DFT results

The Ge_B defect in orthorhombic InAl₂BP₄ in #38 (1 in every 4 substituted) was studied in GGA-PBEsol, where its substitution energy equals -0.93 eV. The Ca_Rb defect in orthorhombic CsRb₂MgBr₅ in #71 (1 in every 8 substituted) was studied in GGA-PBEsol (remark: doubtful), where its substitution energy equals 1.23 eV. Within r2SCAN+SOC, the B_P defect (3-fold site) in trigonal Ba₃Cu₄P₄ in #164 (1 in every 12 substituted) is found to have a substitution energy of 4.09 eV. The In_Si defect in orthorhombic Ta₅B₂Si in #69 (1 in every 4 substituted) was studied in r2SCAN+D3(BJ)-ATM+SOC, where its substitution energy equals 3.51 eV. The Zn_Si defect in pyrite-type SiN₂ (1 in every 16 substituted) was studied in HSE, where its substitution energy equals 6.53 eV. Al substituting for Ge in TiMoSiGe in Pmm2 (1 in 8) was studied in LDA (remark: doubtful: it includes the strain energy of another functional's geometry), where its substitution energy equals 0.17 eV. The Mg_Bi defect (next to 6 Te) in trigonal Bi₂Sb₄Se₃Te₆ in #156 (1 in every 6 substituted) was studied in rVV10, where its substitution energy equals -0.69 eV. Within r2SCAN+rVV10, the Pb_Nb defect in tetragonal NbRh in #123 (1 in every 16 substituted) (remark: doubtful) is found to have a substitution energy of 0.88 eV.